First-principles data

When ScPt₆Ag [P4/mmm, no. 123] is calculated with r2SCAN+SOC, the volume is 16 Å³/atom.

When MgSnPBi [I2₁2₁2₁, no. 24] is calculated with TPSS, the volume is 31 Å³/atom.

When MnWP2 [P63/mmc] is calculated with DFT-PBEsol, the magnetic moment per atom is 0.4 μB per atom.

We ran DFT (LDA) on KSrSiO₃F [P-6m2, no. 187] (remark: doubtful) and found that its hole eff. mass (directional harmonic avg.) is 1.310 m_e.

When iron mononitride [F-43m, no. 216] (fixed ZnN cell) is calculated with DFT (LDA), the magnetic moment per atom is 0.0 μB per atom.

We ran DFT-r2SCAN on Ti₂OF₅ [Imm2, no. 44] and found that its ΔHf is -3.6 eV/atom.

When Ba2Sc2O5 [C2/m] is calculated with MACE-MPA-0 (machine-learned potential), the volume is 17 Å³/atom.

We ran DFT-PBEsol on FeGaIn [Pmmm] (spins ferromagnetic) and found that its magnetic moment per atom is 0.1 μB per atom.